First-principles data

Q: What does GGA-PBE give for ordered Hf0.25Zr0.75O2 in I-42m?
A: The a-axis length is 5.111 angstrom, the length of lattice vector c is 10.54 angstrom, the density ρ is 7.000 g/cc and the mean nearest-neighbour (NN) spacing is 2.072 angstrom.

Q: What does GGA-PBE give for a nanosheet of MoTe2 (molybdenum telluride)?
A: The ionisation energy is 4.88 eV.

Q: What does GGA-PBE give for ordered Ba0.5Sr0.5ZrO3 in Cmcm (-1.6% biaxial strain in the (001) plane)?
A: The cell volume per atom is 14.4 Å3/atom.

Task: estimate the PET-OMAD-S+D3(BJ) (machine-learned potential) result for K2PdCl4 (potassium palladium chloride) in P4/mmm (-0.75% biaxial strain in the (001) plane).
Answer: frequency of the lowest Γ-point optical mode (negative values denote imaginary frequencies) 89.52 cm⁻¹